DFT results

Y₂Co₅P₂ in P4/mmm, No. 123, (001) biaxial strain, ε = -1.5% by SevenNet-0 (machine-learned potential) => energy relative to the unstrained cell 1.219 meV/atom, mean in-plane stress, positive in tension -1.110 GPa
InGa₆P₃As₄ in R3m, No. 160, (0001) biaxial strain, ε = +2% by GGA-PBEsol => energy relative to the unstrained cell 8.352 meV/atom, mean in-plane stress, positive in tension 3.016 GPa
Ru₄NiCu₃Al₈ in Amm2, No. 38, (010) biaxial strain, ε = +0.5% by PET-OMat-S (machine-learned potential) => energy relative to the unstrained cell 0.492 meV/atom, mean in-plane stress, positive in tension 1.163 GPa
baddeleyite TiO₂, +3% axial strain along [010] at fixed cross-section by PET-OMat-S (machine-learned potential) => energy relative to the unstrained cell 7.688 meV/atom, uniaxial stress, positive in tension 7.481 GPa
InSb in Cmcm, +3% shear strain between [010] and [100] by MACE-MPA-0 (machine-learned potential) => energy relative to the unstrained cell 1.098 meV/atom, shear stress 0.396 GPa
YScO4 in Cm, -0.5% biaxial strain in the (001) plane by r²SCAN => energy relative to the unstrained cell 0.594 meV/atom, mean in-plane stress, positive in tension -1.363 GPa
Mg₃BN₃ in P4/mmm, No. 123, biaxially strained by +1.5% in the (100) plane, cell otherwise fixed by SOGGA11 => energy relative to the unstrained cell 4.384 meV/atom, mean in-plane stress, positive in tension 4.465 GPa
Hg₃Zn₃Se₄Te₂ in Cm, No. 8, biaxially strained by +1.6% in the (100) plane, cell otherwise fixed by Stillinger-Weber (force field) => energy relative to the unstrained cell 5.410 meV/atom, mean in-plane stress, positive in tension 1.931 GPa
Rb2CsNbO4 in I-42m, +4.5% shear strain between [001] and [100] by GGA-PBEsol => energy relative to the unstrained cell 1.919 meV/atom, shear stress 0.560 GPa
Rh₃Ni₇ in C2/m, No. 12, (100) biaxial strain, ε = -2% by GGA-PBEsol (remark: doubtful) => energy relative to the unstrained cell 13.24 meV/atom
NaTiSe₄ in P2₁/c, No. 14, (010) biaxial strain, ε = +2% by DFT-LDA => energy relative to the unstrained cell 3.634 meV/atom, mean in-plane stress, positive in tension 1.237 GPa
CoPt₂Ni₉ in P-3m1, No. 164, (0001) biaxial strain, ε = +1% by EAM (force field) => energy relative to the unstrained cell 2.569 meV/atom, mean in-plane stress, positive in tension 3.568 GPa
Nb₂Mo₂CN₃ in P3m1, No. 156, uniaxially strained by -1.2% along [0001] by MACE-MPA-0 (machine-learned potential) => energy relative to the unstrained cell 2.461 meV/atom, uniaxial stress, positive in tension -6.146 GPa
Bi₂Ge₃O₉ in P6₃/m, No. 176, (0001) biaxial strain, ε = +1.5% by PET-OMat-S+D3(BJ) (machine-learned potential) => energy relative to the unstrained cell 2.072 meV/atom, mean in-plane stress, positive in tension 1.419 GPa
In2Ga2GeO8 in C2/m, -2% biaxial strain in the (001) plane by r²SCAN => energy relative to the unstrained cell 9.104 meV/atom, mean in-plane stress, positive in tension -5.600 GPa
Rh₂Pd₂SbAs in P4mm, No. 99, uniaxially strained by -1% along [110] by MACE-MPA-0 (machine-learned potential) => energy relative to the unstrained cell 0.717 meV/atom, uniaxial stress, positive in tension -1.379 GPa
MgSn₅O₆ in P4mm, No. 99, (001) biaxial strain, ε = -2% by MACE-MPA-0+D3(BJ) (machine-learned potential) => energy relative to the unstrained cell 6.894 meV/atom, mean in-plane stress, positive in tension -3.150 GPa
CSi₅ in R32, No. 155, (0001) biaxial strain, ε = -0.5% by r²SCAN => energy relative to the unstrained cell 0.830 meV/atom, mean in-plane stress, positive in tension -1.593 GPa
In3GaN3Sb in P3m1, +0.5% uniaxial strain along [0001] by GFN1-xTB (tight binding) (remark: doubtful: this method may have relaxed the cell to another structure than the given one) => energy relative to the unstrained cell 0.241 meV/atom, uniaxial stress, positive in tension 0.733 GPa
Bi₄Te₄SeS in P2/m, No. 10, uniaxially strained by -1.5% along [010] by r2SCAN+D3(BJ) => energy relative to the unstrained cell 1.432 meV/atom, uniaxial stress, positive in tension -0.926 GPa
CsPdO₆Br in P312, No. 149, biaxially strained by +2.25% in the (11-20) plane, cell otherwise fixed by vdW-DF-cx => energy relative to the unstrained cell 6.231 meV/atom, mean in-plane stress, positive in tension 2.675 GPa
CaCu₃PdZn₂ in Fmm2, No. 42, biaxially strained by +1.6% in the (001) plane, cell otherwise fixed by SevenNet-0 (machine-learned potential) => energy relative to the unstrained cell 4.935 meV/atom, mean in-plane stress, positive in tension 2.965 GPa
Mg₆Pd₂AlGa in Pmm2, No. 25, uniaxially strained by -0.5% along [010] by SevenNet-0 (machine-learned potential) (remark: doubtful: it relaxed to a cell whose proportions differ from the given one's by over 8%) => energy relative to the unstrained cell 0.062 meV/atom, uniaxial stress, positive in tension -0.207 GPa
Si2GeC3 in Cm, -1.6% biaxial strain in the (100) plane by r²SCAN (remark: doubtful) => energy relative to the unstrained cell 10.66 meV/atom